With EAM (force field), we obtain for the (001) surface of W2Mo (Fmmm) (13.5 Å film) a surface energy of 2.68 J/m2.
With GGA-PBEsol, we obtain for the (112̄0) face of InBNSb (P3m1) (3.6-Å-thick slab) a surface energy of 0.36 J/m2.
With BLYP, we obtain for the (100) face of GaAl (Cmmm) (18.2-Å-thick slab) (remark: doubtful: it includes the strain energy of another functional's geometry) a surface energy of 0.14 J/m2.
Calculations on the (0001) face of alpha-cobalt (P6₃/mmc) (15.8-Å-thick slab) with MACE-MPA-0 (machine-learned potential) yield a surface energy of 2.27 J/m2. In experiments on Co (β (HCP), P63/mmc), the mean surface energy is 2.1 J/m².
Calculations on the (100) face of LaRh₂InSb (I4mm) (6.6-Å-thick slab) with GGA-PBEsol yield a surface energy of 1.24 J/m2.
Calculations on the (001) face of rock salt barium selenide (9.8-Å-thick slab) with GGA-PBEsol yield a surface energy of 0.33 J/m2.
Calculations on the (010) face of brookite titanium dioxide (13.8-Å-thick slab) with DFT-LDA (remark: doubtful: it includes the strain energy of another functional's geometry) yield a surface energy of 1.23 J/m2. When TiO2 (brookite, Pbca) is measured, the mean surface energy is 1 J/m² (calorimetry).
With GGA-PBE, we obtain for the (110) surface of thortveitite-type Mg2As2O7 (C2/m) (5.2 Å film) (remark: doubtful: the cells may differ in a second way, such as a distortion that only some of them made, so their differences needn't come from the stated change) a surface energy of 0.51 J/m2.